DFT results

Q: What does r2SCAN give for Pd13Au3 (space group Amm2)?
A: The density of states within about 0.4 eV of the Fermi energy is 1.470 states/eV per atom.

Q: What does MVS give for a neutral Sc vacancy in ScNiAl (space group P31m) (27-atom cell)?
A: The density of states within about 0.4 eV of the Fermi energy is 0.636 states/eV per atom.

Task: estimate the PBEsol result for neutral V$_{\mathrm{P}}$ in Ba$_{4}$GeP (space group Fddd) (24 atoms/cell).
Answer: density of states within about 0.4 eV of the Fermi energy 0.745 states/eV per atom

Q: What does OFR2 give for a neutral Mo vacancy (site 2 of 3) in Nb6Mo5Al (space group C2/m) (24-atom cell)?
A: The density of states within about 0.4 eV of the Fermi energy is 0.746 states/eV per atom.

Q: What does optPBE-vdW give for Zr$_{2}$RuRh (space group Amm2)?
A: The density of states within about 0.4 eV of the Fermi energy is 0.535 states/eV per atom.

Task: estimate the r2SCAN result for ordered CaNbSn$_{0.75}$Ge$_{0.25}$ (space group Amm2).
Answer: density of states within about 0.4 eV of the Fermi energy 0.582 states/eV per atom and ΔE$_{mix}$ vs. I4/mmm CaNbGe and I4/mmm CaNbSn 7.359 meV atom⁻¹

Task: estimate the HSE06 result for Ta$_{2}$NbW$_{5}$ (space group P2/m).
Answer: density of states within about 0.4 eV of the Fermi energy 0.507 states/eV per atom

Task: estimate the BEEF-vdW result for La$_{5}$Ge$_{2}$Te (space group Fmmm).
Answer: density of states within about 0.4 eV of the Fermi energy 1.186 states/eV per atom

Task: estimate the r2SCAN result for tetragonal pentatantalum trisilicide.
Answer: density of states within about 0.4 eV of the Fermi energy 0.336 states/eV per atom

Q: What does r2SCAN give for Nb$_{\mathrm{Re}}$ (site 1 of 2) in MoReS$_{2}$Te$_{2}$ (space group P3m1) (substituted fraction x = 1/6)?
A: The density of states within about 0.4 eV of the Fermi energy is 0.383 states/eV per atom.

Q: What does PBEsol give for Ge substituting for Sn (8-fold site) in Sr2AgSn5 (space group I4mm) (1 in 20)?
A: The density of states within about 0.4 eV of the Fermi energy is 0.421 states/eV per atom.

Task: estimate the HSE06 result for N$_{\mathrm{S}}$ in Zr$_{2}$AgS$_{4}$ (space group Fd$\bar{3}$m) (substituted fraction x = 1/32).
Answer: density of states within about 0.4 eV of the Fermi energy 0.302 states/eV per atom